First-principles data

At the r²SCAN level, Y-doped tetragonal (P42/nmc) Hf0.5Zr0.5O2 with Y on 6.25% of cation sites and compensating vacancies on 1.56% of O sites (Hf15Zr15Y2O63 SQS supercell, one configuration, matched to the polar phase's (111) plane at +1% biaxial strain, own lowest-energy orientation) (remark: the same calculation in r2SCAN+rVV10 missed its lab check; the tetragonal cell is distorted, and is tetragonal only on average) shows an energy above the polar Pca2_1 film of 18.1 meV per formula unit.
According to r²SCAN, the P21/c phase of ZrO2 (epitaxially strained to the (111) plane of the polar phase at +2% biaxial strain, in its own lowest-energy orientation) (remark: not checked against measurements) has an energy above the polar Pca2_1 film of -16.3 meV per formula unit.
At the HSE06 on r²SCAN+rVV10 geometries level, Ge:ZrO2 in the antipolar Pbca phase, 6.25 cation% Ge (Zr30Ge2O64 SQS supercell, one configuration, matched to the polar phase's (111) plane at -1% biaxial strain, own lowest-energy orientation) (remark: not checked against measurements) shows an energy above the polar Pca2_1 film of 19.7 meV per formula unit.
According to r²SCAN, polar orthorhombic (Pca21) ZrO2 with Ba on 3.12% of the cation sites and compensating vacancies on 1.56% of the O sites (Zr31BaO63 SQS supercell, one configuration, matched to the polar phase's (111) plane at +1% biaxial strain, own lowest-energy orientation) (remark: not checked against measurements) has an energy above the polar Pca2_1 film of 0.0 meV per formula unit.
According to r²SCAN, tetragonal P42/nmc Hf0.5Zr0.5O2 (Hf16Zr16O64 SQS supercell, one configuration, matched to the polar phase's (001) plane at +1% biaxial strain, own lowest-energy orientation) (remark: the same calculation in r2SCAN+rVV10 missed its lab check) has an energy above the polar Pca2_1 film of 60.7 meV per formula unit.
At the HSE06 on r²SCAN+rVV10 geometries level, antipolar orthorhombic Pbca Hf0.5Zr0.5O2 with a scandium cation fraction of 6.25% and a compensating oxygen-vacancy concentration of 1.56% of O sites (Hf15Zr15Sc2O63 SQS supercell, one configuration, matched to the polar phase's (111) plane at +1% biaxial strain, own lowest-energy orientation) (remark: not checked against measurements) shows an energy above the polar Pca2_1 film of -4.9 meV per formula unit.
At the HSE06 on r²SCAN+rVV10 geometries level, polar o-ZrO2 with 6.25% of the cations replaced by Ti (Zr30Ti2O64 SQS supercell, one configuration, matched to the polar phase's (001) plane at -1% biaxial strain, own lowest-energy orientation) (remark: not checked against measurements) shows an energy above the polar Pca2_1 film of 0.0 meV per formula unit.
At the r²SCAN+rVV10 level, antipolar orthorhombic Pbca Hf0.5Zr0.5O2 with a calcium cation fraction of 3.12% and a compensating oxygen-vacancy concentration of 1.56% of O sites (Zr16Hf15CaO63 SQS supercell, one configuration, matched to the polar phase's (001) plane at +1% biaxial strain, own lowest-energy orientation) (remark: not checked against measurements) shows an energy above the polar Pca2_1 film of -19.3 meV per formula unit.
According to r²SCAN+rVV10, polar orthorhombic (Pca21) Hf0.5Zr0.5O2 with La on 6.25% of the cation sites and compensating vacancies on 1.56% of the O sites (Hf15Zr15La2O63 SQS supercell, one configuration, matched to the polar phase's (111) plane at -3% biaxial strain, own lowest-energy orientation) (remark: not checked against measurements) has an energy above the polar Pca2_1 film of -1.2 meV per formula unit.
At the PBEsol level, Sc-doped tetragonal (P42/nmc) ZrO2 with Sc on 6.25% of cation sites and compensating vacancies on 1.56% of O sites (Zr30Sc2O63 SQS supercell, one configuration, matched to the polar phase's (001) plane at -2% biaxial strain, own lowest-energy orientation) (remark: the same calculation in r2SCAN+rVV10 missed its lab check) shows an energy above the polar Pca2_1 film of -2.0 meV per formula unit.
At the r²SCAN+rVV10 level, the orthorhombic antipolar polymorph of HfO2 with Pbca symmetry (epitaxially strained to the (001) plane of the polar phase at +1% biaxial strain, in its own lowest-energy orientation) (remark: not checked against measurements) shows an energy above the polar Pca2_1 film of -22.5 meV per formula unit.
According to HSE06 on r²SCAN+rVV10 geometries, polar orthorhombic (Pca21) Hf0.5Zr0.5O2 with Mg on 3.12% of the cation sites and compensating vacancies on 1.56% of the O sites (clamped to the polar phase's (111) plane at 0% biaxial strain, in its own lowest orientation, one quasi-random Zr16Hf15MgO63 cell) (remark: not checked against measurements) has an energy above the polar Pca2_1 film of 0.0 meV per formula unit.
According to HSE06 on r²SCAN+rVV10 geometries, polar o-Hf0.5Zr0.5O2 with 6.25% of the cations replaced by Si (Hf15Zr15Si2O64 SQS supercell, one configuration, matched to the polar phase's (001) plane at -2% biaxial strain, own lowest-energy orientation) (remark: not checked against measurements) has an energy above the polar Pca2_1 film of -4.8 meV per formula unit.
According to PBEsol, Ce:Hf0.5Zr0.5O2 in the antipolar Pbca phase, 6.25 cation% Ce (Hf15Zr15Ce2O64 SQS supercell, one configuration, matched to the polar phase's (001) plane at +2% biaxial strain, own lowest-energy orientation) (remark: not checked against measurements) has an energy above the polar Pca2_1 film of -15.0 meV per formula unit.
According to r²SCAN+rVV10, monoclinic (P21/c) HfO2 with Al on 6.25% of the cation sites and compensating vacancies on 1.56% of the O sites (clamped to the polar phase's (111) plane at -1% biaxial strain, in its own lowest orientation, one quasi-random Hf30Al2O63 cell) (remark: not checked against measurements; the monoclinic phase is strongly distorted) has an energy above the polar Pca2_1 film of 1.4 meV per formula unit.
At the LDA level, polar o-Hf0.5Zr0.5O2 with 6.25% of the cations replaced by Ge (Hf15Zr15Ge2O64 SQS supercell, one configuration, matched to the polar phase's (111) plane at -2% biaxial strain, own lowest-energy orientation) (remark: not checked against measurements) shows an energy above the polar Pca2_1 film of 0.0 meV per formula unit.
At the HSE06 on r²SCAN+rVV10 geometries level, non-polar orthorhombic (Pbcn) HfO2 with Sr on 3.12% of the cation sites and compensating vacancies on 1.56% of the O sites (clamped to the polar phase's (001) plane at -1% biaxial strain, in its own lowest orientation, one quasi-random Hf31SrO63 cell) (remark: not checked against measurements) shows an energy above the polar Pca2_1 film of 6.2 meV per formula unit.
At the LDA level, antipolar orthorhombic Pbca HfO2 with a magnesium cation fraction of 3.12% and a compensating oxygen-vacancy concentration of 1.56% of O sites (Hf31MgO63 SQS supercell, one configuration, matched to the polar phase's (111) plane at 0% biaxial strain, own lowest-energy orientation) (remark: not checked against measurements) shows an energy above the polar Pca2_1 film of -14.2 meV per formula unit.
According to LDA, monoclinic (P21/c) Hf0.5Zr0.5O2 with Ga on 6.25% of the cation sites and compensating vacancies on 1.56% of the O sites (clamped to the polar phase's (001) plane at +1% biaxial strain, in its own lowest orientation, one quasi-random Hf15Zr15Ga2O63 cell) (remark: not checked against measurements) has an energy above the polar Pca2_1 film of -35.6 meV per formula unit.
According to HSE06 on r²SCAN+rVV10 geometries, O-deficient, Y-doped monoclinic ZrO2 (P21/c), 6.25% of cation sites holding Y and 1.56% of O sites empty for charge neutrality (Zr30Y2O63 SQS supercell, one configuration, matched to the polar phase's (001) plane at +2% biaxial strain, own lowest-energy orientation) (remark: not checked against measurements) has an energy above the polar Pca2_1 film of -91.9 meV per formula unit.
According to HSE06 on r²SCAN+rVV10 geometries, O-deficient, Ba-doped monoclinic HfO2 (P21/c), 3.12% of cation sites holding Ba and 1.56% of O sites empty for charge neutrality (Hf31BaO63 SQS supercell, one configuration, matched to the polar phase's (111) plane at -1% biaxial strain, own lowest-energy orientation) (remark: not checked against measurements) has an energy above the polar Pca2_1 film of 4.3 meV per formula unit.
At the LDA level, silicon-doped tetragonal-phase HfO2 (P42/nmc), doping level 6.25% of cation sites (Hf30Si2O64 SQS supercell, one configuration, matched to the polar phase's (111) plane at -2% biaxial strain, own lowest-energy orientation) (remark: the same calculation in r2SCAN+rVV10 missed its lab check; the tetragonal cell is distorted, and is tetragonal only on average) shows an energy above the polar Pca2_1 film of -57.0 meV per formula unit.
According to PBEsol, polar o-ZrO2 with 6.25% of the cations replaced by Ce (Zr30Ce2O64 SQS supercell, one configuration, matched to the polar phase's (111) plane at -2% biaxial strain, own lowest-energy orientation) (remark: not checked against measurements) has an energy above the polar Pca2_1 film of -0.3 meV per formula unit.
According to LDA, antipolar orthorhombic Pbca Hf0.5Zr0.5O2 with a gadolinium cation fraction of 6.25% and a compensating oxygen-vacancy concentration of 1.56% of O sites (Hf15Zr15Gd2O63 SQS supercell, one configuration, matched to the polar phase's (111) plane at -2% biaxial strain, own lowest-energy orientation) (remark: not checked against measurements) has an energy above the polar Pca2_1 film of -10.7 meV per formula unit.